Er2SiO4Se (Pbcm): calculated and measured properties

Density: calculated: r²SCAN 7.7 g/cm³ | measured: 7.562 g/cm³ (X-ray density)